Calculated properties

wurtzite GaN (P6_3mc, #186), Be at the Ga position complexed with a Be interstitial defect (Be_{Ga}–Be_{i}), charge +1, Cs symmetry, local vibrational mode: the 5th highest of 10, mostly of atoms other than the defect's Be and Be, in a phonon gap by DFT-r2SCAN → kinetic energy distribution (KED) fraction for the more strongly contributing of 2 N atoms located 1.77 Å from the defect Be 0.37, mode kinetic energy fraction on N at 1.77 Å from the defect Be atom (lower value of 2 such neighbors) 0.36, fractional contribution to the mode's kinetic energy from the defect beryllium atom whose nearest nitrogen neighbour is closer 0.09, fraction of the mode's kinetic energy on one N atom 1.68 Å from the defect Be atom 0.03, fraction of the mode's kinetic energy on one N atom 1.79 Å from the defect Be atom 0.02
zinc-blende InP (F-43m), Cd on In's site next to P on In's site, charge -1, C1 symmetry, local vibrational mode: the 6th highest of 10, mostly of atoms other than the defect's P, in a phonon gap by DFT-r2SCAN → fractional contribution to the mode kinetic energy from one P neighbor 2.28 Å from the defect's P 0.51, fractional contribution to the mode kinetic energy from one P neighbor 2.26 Å from the defect's P 0.18, fractional contribution of the defect's phosphorus atom to the kinetic energy of the mode 0.06, fractional contribution to the mode kinetic energy from one P neighbor 2.23 Å from the defect's P 0.05, mode KE fraction on one nearby P 0.03